Computed values

[DFT-r2SCAN] monoclinic Cd2O6PdPu (#12): calculated minimum direct band gap = 0.91 eV, bandgap calculated with spin–orbit coupling (SOC) = 0.74 eV